Simulation summary

vacancy-compensated Y-doped ZrO2 in the antipolar Pbca structure, 18.8% Y on cation sites, 4.69% V_O on O sites, fully relaxed Zr26Y6O61 supercell, one special quasi-random structure / GGA-PBEsol (remark: the antipolar phase is strongly distorted; a more distorted form of the stress-free antipolar phase is lower) / shortest edge of the pseudocubic cell 5.089 Å / middle edge of the pseudocubic cell 5.146 Å / longest edge of the pseudocubic cell 5.240 Å
polar dissociation of an isolated MoBr(CO)3 molecule to MoBr(CO)2⁻ and CO⁺ by electron impact / CCSD(T)//ωB97X-D3(BJ) (remark: not checked against measurements) / thermochemical threshold energy at 0 K 13.23 eV
single Cu adatom on W(110) with Bi in a quarter of its top layer / transition-state theory on r2SCAN+rVV10 (remark: not checked against measurements; the adatom is metastable, as it's lower once it enters or rearranges the surface; probably depends on the cell's size; the added element's arrangement is assumed; the prefactor is assumed, and may be tenfold off) / rate per path of exchange with a surface atom (25 °C) 0.069 s⁻¹ / rate per path of exchange with a surface atom (100 °C) 44 s⁻¹ / rate per path of exchange with a surface atom (250 °C) 70000 s⁻¹ / rate per path of exchange with a surface atom (400 °C) 4.2e+06 s⁻¹
clean Mo(110), full inhibitor layer of methanethiol (bound by MeSH → CH3S* + ½ H2), 1.54 nm² supercell, coverage of 7.8 molecules/nm² / r2SCAN+rVV10 (remark: its electronic state is in doubt) / work function 2.42 eV
gaseous In(acac), name: (acetylacetonato)indium / ωB97M-V//ωB97X-D3(BJ) / change in the cation's energy on relaxing from the neutral's geometry -0.59 eV
bare Ir(111), O atom (bonded to C, and to Ir of the surface) of intact adsorbed EtCOOH, coverage 0.98 per nm² / r2SCAN ΔSCF on r2SCAN+rVV10 geometries (remark: not checked against measurements) / core-level O 1s binding-energy shift (relative to O bonded to C in gaseous EtCOOH, after adding the adsorbate-free surface's work function) -0.36 eV / initial-state part of the O 1s shift (relative to O bonded to C in gaseous EtCOOH, after adding the adsorbate-free surface's work function) 2.70 eV / final-state (screening) part of the O 1s shift (relative to O bonded to C in gaseous EtCOOH, after adding the adsorbate-free surface's work function) -3.06 eV
α-quartz silica [P3_221, #154], defect pair of sodium in an interstitial position and a germanium substitutional on silicon, charge state +1 / r²SCAN / Bader charge of O (one atom 3.3 Å from the defect's centre) -1.44 e / Bader charge of Si (mean over 2 atoms 3.4 Å from the defect's centre) 3.25 e / Bader charge of O (one atom 3.4 Å from the defect's centre) -1.64 e / Bader charge of Si (one atom 3.9 Å from the defect's centre) 3.25 e / Bader charge of O (one atom 4.0 Å from the defect's centre) -1.64 e / Bader charge of Si (one atom 4.0 Å from the defect's centre) 3.25 e
SiO2 on Si0.75Ge0.25(001) pseudomorphic to Si, O atom (bonded to 2 Si at 1.65 to 1.66 Å with an angle of 149°; 4.1 Å from the defect's centre; 0.2 Å into the Si0.75Ge0.25 from the interface) at interstitial H (charge -1; 0.5 Å into the Si0.75Ge0.25 from the interface) in a stack / PBEsol ΔSCF on HSE06 geometries (remark: atoms' shifts narrowly missed their lab check; one small model of the interface; the alloy is an ordered stand-in) / core-level O 1s binding-energy shift (relative to the same atom without the defect) -0.28 eV / initial-state part of the O 1s shift (relative to the same atom without the defect) -0.30 eV / final-state (screening) part of the O 1s shift (relative to the same atom without the defect) 0.02 eV
CH3* → CH2* + H* on Si-terminated TiSi(210) (b < c < a) / harmonic transition-state theory on r2SCAN+rVV10//rev-vdW-DF2 (remark: the same calculation in rev-vdW-DF2 missed its lab check on barriers) / log10 of the forward rate constant in s⁻¹ (200 °C) 4.4 / log10 of the forward rate constant in s⁻¹ (300 °C) 6.0 / log10 of the forward rate constant in s⁻¹ (400 °C) 7.1 / log10 of the backward rate constant in s⁻¹ (300 °C, per site at unit coverages) 4.9
hexagonal WC (tungsten carbide) [P-6m2, #187], randomly distributed substitutional N on C sites, concentration 6% on the carbon sublattice, 2.9 per 100 sites overall, frozen ions, orientationally averaged / PBEsol + Kubo-Greenwood (remark: not checked against measurements; the extrapolation to zero broadening is over 20% unsure; the cells have too few levels near the Fermi level for a sure extrapolation; may be somewhat high, as the method gives the perfect crystal a resistivity too) / residual resistivity 5.6 μΩ cm / residual resistivity per defect concentration 1.9 μΩ cm per % of sites
bimolecular gas-phase addition step SiH4 + VOCl3 → V(SiH3)(OH)Cl3 / r2SCAN-D4//ωB97X-D3(BJ) (remark: not checked against measurements; a species has a lower, rearranged form) / reaction enthalpy at 298 K 103.8 kJ/mol
bcc Mo(110) / 1 atomic plane of rock-salt TiN(001) / bcc Mo(110) junction, layers given from bottom to top, coincidence supercell of 7:5:7 surface cells, strain ≤ 2.6%, close-packed directions rotated by 9° then 9° from one crystal to the next / r²SCAN (remark: an idealized interface; a layer is distorted or partly rebuilt) / net Bader charge per area of the lower Mo 0.8 e/nm² / net Bader charge per area of the TiN -1.7 e/nm² / net Bader charge per area of the upper Mo 0.8 e/nm²